Computed values

Crystal & System & Functional & Remark & log10 θ$_{mol}$,eq (fractional, non-reactive) at 250 °C \\
\hline
amorphous SiO2 with 4.1 OH per nm² & bis(ethylcyclopentadienyl)ruthenium adsorbed on a full inhibitor layer of 2,2,6,6-tetramethyl-3,5-heptanedione (enol) (bound by Hthd + OH* → C11H19O2* + H2O; 1.4 per nm²), 1.45 nm² cell, gas at 10 Pa & transition-state theory on optB88-vdW//r2SCAN+rVV10 & not checked against measurements; one patch of a glass that a learned potential made; the reference layer relaxed to a lower form; the slab has a lower form; with estimated vibrations & -3.7 \\